First-principles data

solid FeNi2(acac)3(hfac)4, molecular crystal, space group P21, 2 formula units per primitive cell, an ordered model of a disordered crystal by rev-vdW-DF2 => ⟨Fe–O⟩ 2.024 Å, ⟨Ni–O⟩ 2.042 Å, shortest intermolecular d(F···H) 2.39 Å, minimum intermolecular F–F distance 2.77 Å, minimum intermolecular H–H distance 2.29 Å, shortest intermolecular d(Ni···F) 4.03 Å